formula	space group	case	method	result	experimental value
B3Ga2N6Sc	P-62m	on the lattice of Ga2AlB3N6	optB88-vdW	calculated minimum direct band gap 1.079 eV	-
B3FO9Sr5	Cm	-	DFT-r2SCAN	calculated minimum direct band gap 4.385 eV	-
Cs2I4O2U	C2/m	-	DFT-HSE06	calculated minimum direct band gap 2.430 eV	-
KLaSeTe	R3m	on the lattice of LaTlSeTe	DFT-HSE06	calculated minimum direct band gap 2.928 eV; Voigt–Reuss–Hill shear modulus 18.36 GPa; isotropic Young's modulus in the Voigt–Reuss–Hill (VRH) scheme 45.98 GPa; elastic stiffness constant C11 62.79 GPa; elastic stiffness constant C12 19.01 GPa; elastic stiffness constant C13 18.46 GPa	-
cubic AlLaO3	Pm-3m	+2% biaxial strain in the (001) plane	HSE06@PBE	calculated minimum direct band gap 5.042 eV	unstrained AlLaO3 (perovskite, R-3c): band gap 5.6 eV
tetragonal BaCu2S2	-	+1.5% uniaxial strain along [110], other dimensions held	PBE0	calculated minimum direct band gap 1.640 eV	unstrained BaCu2S2 (α, Pnma): band gap 2.3 eV
CuZrPO5	C2/c	-	DD-RSH-CAM	calculated minimum direct band gap 5.621 eV	-
Ba2AlNbO6	Fm-3m	-1% biaxial strain in the (111) plane	DD-r2SCANH	calculated minimum direct band gap 5.271 eV	-
Mg2O6PbZr	R3	+3% biaxial strain in the (0001) plane, other dimensions held	DFT-r2SCAN	calculated minimum direct band gap 2.530 eV	-
Sr3Sc4O9	R3	-	DD-r2SCANH	calculated minimum direct band gap 6.000 eV	-
GaInSSe	Pmn2_1	+1% biaxial strain in the (001) plane	DFT-r2SCAN	calculated minimum direct band gap 1.891 eV	-
Bi3GaS3Te3	Pm	-	GW (G₀W₀@r2SCAN)	calculated minimum direct band gap 1.244 eV; median of the energy distribution of optical transitions 3.568 eV	-
C10H8I2N2Pt	C2/c	-	rev-vdW-DF2	calculated minimum direct band gap 1.548 eV	-
Cs2HgPo2	C2/m	-	MN12-SX	calculated minimum direct band gap 1.537 eV	-
F3I	P-1	-	r2SCANh	calculated minimum direct band gap 2.969 eV	-
C20H10N4O2	P-1	-	r2SCAN+D3(BJ)	calculated minimum direct band gap 1.318 eV	-